Computed values

When NaNH3I (P2_1/m) is calculated with r2SCAN+rVV10, the volume is 17 Å^3/atom.

We ran DFT (r2SCAN) on AuPdMg4La2 (Amm2) and found that its volume is 24 Å^3/atom.

We ran r2SCAN+rVV10 on UBaCs2Se4 (P2/m) and found that its volume is 37 Å^3/atom.

We ran DFT (r2SCAN) on Au2ZnAl (P4mm) and found that its volume is 16 Å^3/atom.

When OsSnLi4O6 (C2) is calculated with DFT (r2SCAN), the volume is 10 Å^3/atom.

When Eu5O10Se2Cl3 (C2/m) is calculated with DFT (r2SCAN), the volume is 17 Å^3/atom.

We ran DFT (r2SCAN) on Ga2Pt2Sr (I4/mmm) and found that its volume is 19 Å^3/atom.

We ran r2SCAN+U on NpPb2RbI8 (P2/m) and found that its volume is 48 Å^3/atom.